Q: What does VASP (PBEsol, Makov-Payne) give for fourfold vacancy beside Si and Zr in HfO2, 3.5 nm on 3.2 nm of SiO2?
A: The memory window is 4.18 V, the log10 of the retention time in seconds is 7.74 and the log10 of the erase time in seconds is -0.447.